DFT results

We ran mBEEF on YFe₂AsP (space group Fmm2) and found that its D(E) averaged from about 0.4 eV below to about 0.4 eV above EF is 0.411 states/eV per atom.